hybrid DFT (HSE06) predicts that a B-on-Si substitution paired with an Al-on-Si substitution in 3C-silicon carbide in F-43m (most stable geometry for each charge state) (remark: the pair may not be bound; not checked against measurements) has a (1-/2-) level relative to the valence band maximum of 1.03 eV, a pressure coefficient of ε(-1/-2) − EV of 3 meV/GPa and a pressure coefficient of EC − ε(-1/-2) of -6 meV/GPa.